DFT results

DD-PBE0 run on O-site F dopant in a-InGaZnO4 (3 K/ps quench), where the removed O had bonds to Zn (2.02 and 2.10 Å) and In (2.07 and 2.12 Å) (remark: a learned potential made the glass; not checked against measurements; one site in one model; the ion has left its site, so it's more like an interstitial near a neutral vacancy) finished: trap depth Ec − Et (-/+) = -0.33 eV